{"compound": "amorphous InGaZnO4", "system": "In atom (with a share of the trapped electrons; neighbours O at 2.21 and 2.41 Å; nearest metal Zn at 3.42 Å; 3.1 Å from the defect) at interstitial H (charge -1; as a hydroxyl; nearest metals Ga at 2.4 Å, In at 2.5 Å, In at 2.7 Å, In at 2.9 Å and In at 3.1 Å)", "method": "LAK ΔSCF on r2SCAN geometries", "remark": "not checked against measurements; a learned potential made the glass; metals trap two of the electrons, and in HSE06 such forms are almost never as stable as charge +1; includes a lasting rearrangement of the glass; without the cell's charged background, about 0.2 eV higher per unit of positive charge", "In 3d core-level shift (CLS) from the mean In binding energy in the pristine film [eV]": -0.22}
{"compound": "non-crystalline Al2O3 layer over a non-crystalline In3GaZn2O8 underlayer", "system": "In atom (bonded to 5 O at 2.05 to 2.18 Å; 2.5 Å from the defect's centre; 5.0 Å into the amorphous In3GaZn2O8 from the interface) at an O vacancy with added F (charge +1; 2.6 Å into the amorphous In3GaZn2O8 from the interface) in a stack", "method": "PBEsol ΔSCF on HSE06 geometries", "remark": "atoms' shifts narrowly missed their lab check; one small model of the interface", "In 3d binding energy shift with respect to the same atom without the defect [eV]": 0.39, "initial-state term of ΔE_B(In 3d) relative to the same atom in the defect-free model [eV]": 0.36, "screening part of the defect-induced In 3d core-level shift (same atom, with vs. without the defect) [eV]": 0.03}
{"compound": "non-crystalline In–Ga–Zn oxide with [In]:[Ga]:[Zn] = 2:1:1", "system": "In atom (with a share of the trapped electrons; neighbours O at 2.15 and 2.55 Å; H at 2.34 Å; nearest metal Zn at 2.95 Å; 2.34 Å from the defect) at an O vacancy holding one H (charge -1; as H on metal; the missing O was bonded to 1 In, 1 Ga and 1 Zn; nearest metals In at 2.2 Å, In at 2.6 Å, Ga at 3.3 Å, Zn at 3.6 Å and Ga at 3.8 Å)", "method": "HSE06 ΔSCF on r2SCAN geometries", "remark": "not checked against measurements; a learned potential made the glass; it may ionize in a larger cell; metals trap two of the electrons, and in HSE06 such forms are almost never as stable as charge +1; includes a lasting rearrangement of the glass; without the cell's charged background, about 0.2 eV higher per unit of positive charge", "In 3d core-level shift (CLS) from the mean In binding energy in the pristine film [eV]": -0.60}
{"compound": "amorphous In-Ga oxide (In:Ga = 1:2)", "system": "In atom (neighbours O at 2.05, 2.16, 2.23, 2.28, 2.29, 2.33 and 2.56 Å; nearest metal Ga at 3.03 Å), defect-free, quenched sample 1", "method": "LAK ΔSCF on r2SCAN geometries", "remark": "not checked against measurements; a learned potential made the glass", "In 3d core-level shift (CLS) from the mean In binding energy in the pristine film [eV]": -0.11}
{"compound": "amorphous In-Ga-O with In:Ga = 1:1", "system": "In atom (neighbours O at 2.09, 2.14, 2.14, 2.18 and 2.24 Å; nearest metal In at 3.05 Å; 2.13 Å from the defect) at an O vacancy (charge +2; the missing O was bonded to 2 In and 1 Ga; nearest metals In at 2.1 Å, Ga at 2.5 Å, In at 2.6 Å, In at 3.2 Å and In at 3.3 Å)", "method": "HSE06 ΔSCF on r2SCAN geometries", "remark": "not checked against measurements; a learned potential made the glass; includes a lasting rearrangement of the glass; without the cell's charged background, about 0.2 eV higher per unit of positive charge", "In 3d core-level shift (CLS) from the mean In binding energy in the pristine film [eV]": 0.50}
{"compound": "amorphous In-Zn oxide (In:Zn = 1:2)", "system": "metal with a share of the trapped electrons at an O vacancy (charge 0)", "method": "HSE06 ΔSCF on r2SCAN geometries", "remark": "not checked against measurements; a learned potential made the glass; some sites may ionize in a larger cell; some sites aren't minima in HSE06; some sites include a lasting rearrangement of the glass", "average In 3d chemical shift at 10 indium sites from the mean indium binding energy in the defect-free film [eV]": -0.30, "min. ΔBE(In 3d) (10 In sites, vs. mean In BE of the defect-free film) [eV]": -0.77, "shift in In 3d core-electron binding energy (ΔCEBE) from the In average of the film without defects, maximum of 10 indium sites [eV]": 0.27, "In 3d binding energy shift scatter (1σ, 10 sites where the selected atom is In) [eV]": 0.39, "mean In 3d core-level binding-energy shift over the 4 sites bonded to 3 O (relative to the In mean in the defect-free film) [eV]": -0.09, "mean In 3d core-level binding-energy shift over the 3 sites bonded to 4 O (relative to the In mean in the defect-free film) [eV]": -0.27}
{"compound": "amorphous In-Ga-Zn oxide (In:Ga:Zn = 4:2:3)", "system": "In atom (with a share of the trapped electrons; neighbours O at 2.10, 2.18, 2.21 and 2.37 Å; nearest metal Ga at 3.13 Å; 1.67 Å from the defect) at an O vacancy (charge 0; the missing O was bonded to 2 In, 1 Ga and 1 Zn; nearest metals In at 1.7 Å, Zn at 1.9 Å, In at 2.5 Å, Ga at 2.6 Å and Zn at 3.5 Å)", "method": "LAK ΔSCF on r2SCAN geometries", "remark": "not checked against measurements; a learned potential made the glass; it may ionize in a larger cell", "In 3d core-level shift (CLS) from the mean In binding energy in the pristine film [eV]": -0.91}
{"compound": "non-crystalline In–Ga–Zn oxide with [In]:[Ga]:[Zn] = 2:2:1", "system": "In atom (with a share of the trapped electrons; neighbours O at 2.11, 2.14 and 2.15 Å; nearest metal Zn at 2.52 Å; 3.75 Å from the defect) at interstitial H (charge -1; as a hydroxyl; nearest metals Ga at 2.7 Å, Zn at 2.7 Å, In at 2.9 Å, In at 2.9 Å and In at 3.1 Å)", "method": "HSE06 ΔSCF on r2SCAN geometries", "remark": "not checked against measurements; a learned potential made the glass; metals trap two of the electrons, and in HSE06 such forms are almost never as stable as charge +1; without the cell's charged background, about 0.2 eV higher per unit of positive charge", "In 3d core-level shift (CLS) from the mean In binding energy in the pristine film [eV]": -0.45}
{"compound": "amorphous In-Ga-Zn oxide (In:Ga:Zn = 10:1:1)", "system": "In atom (with a share of the trapped electrons; neighbours O at 2.12, 2.16, 2.16 and 2.16 Å; nearest metal Ga at 2.81 Å; 5.45 Å from the defect) at interstitial H (charge -1; as a hydroxyl; nearest metals In at 2.6 Å, Ga at 2.7 Å, In at 2.7 Å, In at 2.7 Å and In at 2.8 Å)", "method": "HSE06 ΔSCF on r2SCAN geometries", "remark": "not checked against measurements; a learned potential made the glass; it may ionize in a larger cell; metals trap two of the electrons, and in HSE06 such forms are almost never as stable as charge +1; without the cell's charged background, about 0.2 eV higher per unit of positive charge", "In 3d core-level shift (CLS) from the mean In binding energy in the pristine film [eV]": -0.37}
{"compound": "non-crystalline In–Ga–Zn oxide with [In]:[Ga]:[Zn] = 1:2:1", "system": "In atom (with a share of the trapped electrons; neighbours O at 2.15, 2.17 and 2.18 Å; H at 2.43 Å; nearest metal Ga at 2.68 Å; 1.63 Å from the defect) at an O vacancy holding one H (charge -1; as H on metal; the missing O was bonded to 1 In and 2 Ga; nearest metals In at 1.6 Å, Ga at 1.7 Å, Ga at 2.0 Å, Zn at 3.4 Å and In at 3.8 Å)", "method": "r2SCAN ΔSCF", "remark": "not checked against measurements; a learned potential made the glass; metals trap two of the electrons, and in HSE06 such forms are almost never as stable as charge +1; without the cell's charged background, about 0.2 eV higher per unit of positive charge", "In 3d core-level shift (CLS) from the mean In binding energy in the pristine film [eV]": -0.45}
{"compound": "amorphous In-Ga-O with In:Ga = 2:1", "system": "In atom (with a share of the trapped electrons; neighbours O at 2.12, 2.14, 2.19, 2.36 and 2.64 Å; nearest metal In at 2.84 Å; 1.74 Å from the defect) at an O vacancy (charge 0; the missing O was bonded to 2 In and 1 Ga; nearest metals In at 1.7 Å, In at 1.7 Å, Ga at 2.6 Å, Ga at 3.1 Å and Ga at 3.3 Å)", "method": "r2SCAN ΔSCF", "remark": "not checked against measurements; a learned potential made the glass; it may ionize in a larger cell", "In 3d core-level shift (CLS) from the mean In binding energy in the pristine film [eV]": -0.69}
{"compound": "CuAu-type InGaAs2", "system": "oxygen-on-arsenic substitution, In and Ga in alternate (001) planes (the real alloy is mostly random), charge +1, atom: In with 1 O at 2.22 Å and 3 As at 2.62 to 2.68 Å, 2.2 Å from the defect", "method": "r2SCAN ΔSCF", "remark": "such values missed their lab check, which had only other elements; one k-point can split like atoms by about 0.3 eV", "In 3d core-electron binding energy shift (ΔCEBE) relative to the pristine lattice [eV]": 0.53, "initial-state In 3d binding-energy shift with respect to the pristine crystal [eV]": 0.39, "final-state contribution to the In 3d core-level shift relative to the perfect crystal [eV]": 0.14}